PET-OMat-S (machine-learned potential) run on Zn3SeTe2(10-10) surface (P6_3mc, no. 186), 3.6 Å film finished: surface energy per unit area = 0.2 J/m2